Computed values

| Compound | Symmetry | Case | Method | Remark | Net spin moment of the cell [μB] |
|---|---|---|---|---|---|
| AgInGeS4 | I-4, no. 82 | Sn_In, 1 out of 5 | WC | doubtful: the k-mesh, or the interpolation on it, may be too coarse | 0.926 |
| ordered PbSe0.25Te0.75 | Pmmm, no. 47 | neutral v_Pb (site 3 of 3), 32-atom supercell | hybrid DFT (HSE06) | doubtful | 2 |